Calculated properties

bare α-Al2O3(0001), surface Al atom (bonded to 3 O, and to C of the adsorbate; 0.6 Å above the adsorbate-free surface's top heavy atom; one of 2 alike) beside reacted AlMe3 (split into CH3Al (on O) and 2 × CH3 (on Al)), coverage 0.73 per nm²; PBEsol ΔSCF on r²SCAN+rVV10 geometries (remark: its lab check passed, but had no case like this; other products may be lower); binding energy offset of the aluminum 2p3/2 photoemission peak from the substrate's own peak -0.96 eV
Al-W compound Al$_{5}$W (P6$_{3}$22), W$_{Al}$, Al(2d) site; r²SCAN + dilute-defect thermodynamics (remark: not checked against measurements); effective E$_{f}$ of the defect in stoichiometric material at low T 1.86 eV
a-InGaZnO$_{4}$ (low density, 5.53 g/cc), O atom (bonded to 1 In and 2 Ga at 1.85 to 2.12 Å), no defects, quench #7; r²SCAN with semicore states (remark: such values missed their lab check; a learned potential made the glass); ¹⁷O QCC (C_Q) 5.62 MHz
an intermediate of the gas-phase ligand exchange RhCl(CO)2 + Zn(C2H5)2 → Rh(C2H5)(CO)2 + Zn(C2H5)Cl, singlet, with both the old and the new bonds; ωB97X-D3(BJ); d(Zn–Cl) for the bond formed by the reaction 2.34 Å; Zn-Cl Mayer bond order (bond formed by the reaction) 0.60
dehydrated amorphous SiO$_{2}$ with strained, exposed Si sites and 1.4 free OH/nm², C atom (in C9H17N2Zr; bonded to H, 2 C and Zr; one of 5 alike) of reacted ZrCp(NMe2)3 (split into C9H17N2Zr (on O) and C2H6N (on Si)), at a coverage of 0.69/nm²; PBEsol ΔSCF on r²SCAN+rVV10 geometries (remark: its lab check passed, but had no case like this; one small patch, and a learned potential made the glass; the surface is metastable, as it has a lower form; other products may be lower); C 1s XPS binding energy referred to the vacuum level of the surface before adsorption and calibrated to a single measured peak 289.89 eV
an isolated pair of neutral Al and Sb atoms, lowest electronic state found, classical scattering by the repulsive part of the potential, by centre-of-mass energy; scalar-relativistic r²SCAN (remark: not checked against measurements); σ$_{MT}$(E = 100 eV) 3.87 Å²; σ$_{MT}$(E = 300 eV) 2.33 Å²; σ$_{MT}$(E = 1000 eV) 1.20 Å²
surface reaction SiFN(CH$_{3}$)$_{2}$(a) → N(CH$_{3}$)$_{2}$(a) + SiF(a) over Si-terminated PtSi(011) (axes b < a < c); r²SCAN+rVV10//rev-vdW-DF2 (remark: not checked against measurements); Δ$_{r}$E for separately adsorbed species 0.09 eV
monoclinic HfO$_{2}$, N$_{O}$-Y$_{Hf}$ complex, charge state +4, 3-fold coordinated O site, C1 symmetry; RPBE at r²SCAN's lattice; ⟨d(N–O)⟩ over 2 O neighbors of the defect N 1.283 Å
gaseous Ga(OH), name: hydroxogallium; ωB97M-V without VV10//ωB97X-D3(BJ) (remark: not checked against measurements); mean static electronic polarizability volume α′ 5.81 Å³
an isolated pair of neutral Si and Br atoms, lowest electronic state found, relative to the separate atoms; scalar-relativistic Hartree-Fock (remark: not checked against measurements); potential energy of interaction with the atoms 0.2 Å apart 9281.0 eV; potential energy of interaction with the atoms 0.25 Å apart 5786.4 eV; potential energy of interaction with the atoms 0.3 Å apart 3758.9 eV; potential energy of interaction with the atoms 0.35 Å apart 2556.1 eV; potential energy of interaction with the atoms 0.4 Å apart 1817.0 eV; potential energy of interaction with the atoms 0.45 Å apart 1342.1 eV
gas-phase reaction PdCp(allyl) + H2 → PdCpH + propene; r²SCAN-D4//PBE0-D3(BJ) (remark: not checked against measurements; the saddle lies below the separated products; oxidative addition wasn't searched); one-step activation enthalpy at 298 K relative to the separated reactants 116.5 kJ mol⁻¹
GaN capped with SiO$_{2}$ on its polar surfaces, N dangling bond (backed by three Ga) (charge -1; 1.0 Å into the GaN from the interface at the N face (000-1) of GaN; nearest its centre are N at 0.0 Å, Ga at 1.8 Å and Ga at 1.8 Å) in a stack; PBEsol on HSE06 geometries (remark: atoms' shifts narrowly missed their lab check; one small model of the interface); defect-induced initial-state O 1s core-level shift for one atom 3.1 Å from the defect center -0.78 eV; defect-induced initial-state N 1s binding-energy shift averaged over 4 atoms 3.2 Å from the defect center -0.48 eV; defect-induced initial-state O 1s core-level shift for one atom 3.2 Å from the defect center -0.59 eV; defect-induced initial-state N 1s core-level shift for one atom 3.3 Å from the defect center -0.50 eV; defect-induced initial-state O 1s core-level shift for one atom 3.4 Å from the defect center -0.58 eV